First-principles data

Q: What does MS2 give for cubic NiCo₂Se₄ [Fd3̄m] (remark: doubtful: it includes the strain energy of another functional's geometry)?
A: The ΔHf is -0.4 eV atom⁻¹.

Task: estimate the PBE+D3(BJ) result for tetragonal AuCuSn [I4/mmm] (remark: doubtful: it includes the strain energy of another functional's geometry).
Answer: ΔHf -0.1 eV atom⁻¹

Q: What does LDA give for Mo4S3Se5 [P3m1] (P3m1 order with 15% unlike pairs) (remark: doubtful: it includes the strain energy of another functional's geometry)?
A: The ΔHf is -0.9 eV atom⁻¹.

Task: estimate the LDA result for Pb2ZrTiO6 [P4/mmm].
Answer: ΔHf -2.7 eV atom⁻¹

Q: What does r2SCAN give for monoclinic Li₃AlGa₂S₃Se₃ [Cm] (remark: doubtful: it includes the strain energy of another functional's geometry)?
A: The ΔHf is -1.1 eV atom⁻¹.

Q: What does PBE give for cubic Be₉Hf₆Ni₈Ga₆ [Fm3̄m]?
A: The ΔHf is -0.5 eV atom⁻¹.

Task: estimate the LAK result for Fe2CuNi [P3m1] (remark: doubtful: it includes the strain energy of another functional's geometry).
Answer: ΔHf 0.1 eV atom⁻¹

Q: What does r2SCAN+D4 give for tetragonal LuTe₂ [P4/nmm] (remark: doubtful: it includes the strain energy of another functional's geometry)?
A: The ΔHf is -1.2 eV atom⁻¹.